Simulation summary

- Pb3SeTe2 [I4/mmm]: r2SCAN meta-GGA enthalpy of formation -0.55 eV per atom
- Mn3Cr5 [Im-3m]: DFT (PBEsol) enthalpy of formation 0.02 eV per atom
- PtPd2In [P4/mmm]: optB88-vdW enthalpy of formation -0.38 eV per atom
- Na2WBr6 [Fm-3m]: DFT (PBEsol) enthalpy of formation -0.96 eV per atom
- NiLi2Mn2O6 [R3]: TM (remark: doubtful: it includes the strain energy of another functional's geometry) enthalpy of formation -1.79 eV per atom
- HfNbAg [I4mm]: MACE-MPA-0 (machine-learned potential) enthalpy of formation 0.04 eV per atom
- IrPt4Ni3Si4 [Pm]: TPSS (remark: doubtful: it includes the strain energy of another functional's geometry) enthalpy of formation -0.63 eV per atom
- CrCoPt6 [P4mm]: BEEF-vdW (remark: doubtful: it includes the strain energy of another functional's geometry) enthalpy of formation -0.13 eV per atom
- La4Ru3Cu [Pmm2]: optB88-vdW (remark: doubtful: it includes the strain energy of another functional's geometry) enthalpy of formation -0.19 eV per atom
- Au2Al2C3 [R3m]: DFT (PBEsol) enthalpy of formation 0.83 eV per atom
- BaAlTe2F [P4/mmm]: r2SCAN meta-GGA enthalpy of formation -1.73 eV per atom
- Fe4CoAl5 [P4/mmm]: DFT-LDA enthalpy of formation -0.46 eV per atom